DFT results

anatase TiO2 (I41/amd), Cu on Ti's site, net spin 4 μB at charge +1 and 3 μB at charge 0; DD-r2SCAN (remark: the same atoms are lower as another defect; the host also self-traps holes; such values missed their lab check); vertical excitation energy from the VBM to the defect level, initial charge state +1: 2.13 eV
HZO (HfZrO<sub>4</sub>) (#7), defect pair of a vacancy on the O sublattice and a vacancy on the O sublattice, on the O site with 2 Hf + 1 Zr neighbours at a mean 2.11 Å and the O site with 2 Hf + 2 Zr neighbours at a mean 2.19 Å, net spin 0 μB at charge -2 and 1 μB at charge -3; r²SCAN (remark: one charge is never the lowest (negative U); one charge would lose its carrier to a band; such energies were too low in their lab check); vertical optical transition energy for electron ionization at q = -3: 0.76 eV
monoclinic ZrO2 (P21/c), Fe on Zr's site, net spin 5 μB at charge +1 and 4 μB at charge 0; HSE (remark: the spin is unsure; the host also self-traps holes; such energies were too low in their lab check); vertical excitation energy from the VBM to the defect level, initial charge state +1: 2.06 eV